DFT results

formula & space group & functional & result \\
\hline
CuCoZr$_{2}$ & P2$_{1}$/m, No. 11 & r2SCAN & EFG tensor eigenvalue V$_{zz}$ for Co 5.55 ×10²¹ V/m²; η of the EFG at Co 0.48; abs(C$_{Q}$) for Co 56.4 MHz; highest Co NQR frequency 11.8 MHz; EFG tensor eigenvalue V$_{zz}$ for Cu 3.66 ×10²¹ V/m²; η of the EFG at Cu 0.27 \\
Ni$_{2}$MgLa$_{4}$ & Cc, No. 9 & r2SCAN & EFG tensor eigenvalue V$_{zz}$ for Mg -0.68 ×10²¹ V/m²; η of the EFG at Mg 0.97; abs(C$_{Q}$) for Mg 3.26 MHz; highest Mg NQR frequency 0.867 MHz \\
Rh$_{2}$La$_{2}$Ge & C2/c, No. 15 & r2SCAN & EFG tensor eigenvalue V$_{zz}$ for Ge 2.21 ×10²¹ V/m²; η of the EFG at Ge 0.71; abs(C$_{Q}$) for Ge 10.5 MHz; highest Ge NQR frequency 1.67 MHz \\
Mg$_{2}$Fr$_{2}$S$_{3}$ & C2/m, No. 12 & r²SCAN+rVV10 & EFG tensor eigenvalue V$_{zz}$ for Fr -23.8 ×10²¹ V/m²; η of the EFG at Fr 0.61; EFG tensor eigenvalue V$_{zz}$ for Mg 0.88 ×10²¹ V/m²; η of the EFG at Mg 0.99; abs(C$_{Q}$) for Mg 4.23 MHz; highest Mg NQR frequency 1.12 MHz \\
Zn$_{2}$Ag$_{3}$Sr$_{2}$ & C2/m, No. 12 & r2SCAN & EFG tensor eigenvalue V$_{zz}$ for Sr 3.51 ×10²¹ V/m²; η of the EFG at Sr 0.81; abs(C$_{Q}$) for Sr 25.9 MHz; highest Sr NQR frequency 4.08 MHz; EFG tensor eigenvalue V$_{zz}$ for Zn 5.09 ×10²¹ V/m²; η of the EFG at Zn 0.03 \\
InZn$_{2}$Mg$_{2}$ & P4/mbm, No. 127 & r2SCAN & EFG tensor eigenvalue V$_{zz}$ for Mg 0.66 ×10²¹ V/m²; η of the EFG at Mg 0.50; abs(C$_{Q}$) for Mg 3.20 MHz; highest Mg NQR frequency 0.919 MHz; EFG tensor eigenvalue V$_{zz}$ for Zn -2.65 ×10²¹ V/m²; η of the EFG at Zn 0.13 \\
Cs4VPo4 & P42/nmc & r²SCAN+rVV10 & EFG tensor eigenvalue V$_{zz}$ for Cs 3.27 ×10²¹ V/m²; η of the EFG at Cs 0.02; abs(C$_{Q}$) for Cs 0.272 MHz; highest Cs NQR frequency 0.058 MHz; EFG tensor eigenvalue V$_{zz}$ for V -5.30 ×10²¹ V/m²; η of the EFG at V 0.01 \\
SnIn$_{5}$Mg$_{8}$ & I$\bar{4}$, No. 82 & r2SCAN & EFG tensor eigenvalue V$_{zz}$ for Sn 19.4 ×10²¹ V/m²; η of the EFG at Sn 0.00 \\
Na3La2YSe6 & C2/m & r²SCAN+rVV10 & EFG tensor eigenvalue V$_{zz}$ for La 3.17 ×10²¹ V/m²; η of the EFG at La 0.34; abs(C$_{Q}$) for La 15.8 MHz; highest La NQR frequency 3.34 MHz; EFG tensor eigenvalue V$_{zz}$ for Y 1.54 ×10²¹ V/m²; η of the EFG at Y 0.19 \\
Ru$_{5}$Zr$_{3}$B$_{2}$ & P4/mbm, No. 127 & r2SCAN & EFG tensor eigenvalue V$_{zz}$ for B 0.09 ×10²¹ V/m²; η of the EFG at B 0.61; abs(C$_{Q}$) for B 0.084 MHz; highest B NQR frequency 0.044 MHz \\
Sc$_{3}$O$_{2}$N & Immm, No. 71 & r2SCAN & EFG tensor eigenvalue V$_{zz}$ for O -0.35 ×10²¹ V/m²; η of the EFG at O 0.53; abs(C$_{Q}$) for O 0.215 MHz; highest O NQR frequency 0.061 MHz; EFG tensor eigenvalue V$_{zz}$ for N 0.61 ×10²¹ V/m²; η of the EFG at N 0.72 \\
Sc$_{4}$SbAsSe$_{2}$ & P2/m, No. 10 & r2SCAN & EFG tensor eigenvalue V$_{zz}$ for Sb 1.12 ×10²¹ V/m²; η of the EFG at Sb 0.87; abs(C$_{Q}$) for Sb 14.7 MHz; highest Sb NQR frequency 3.97 MHz; EFG tensor eigenvalue V$_{zz}$ for As 0.60 ×10²¹ V/m²; η of the EFG at As 0.29 \\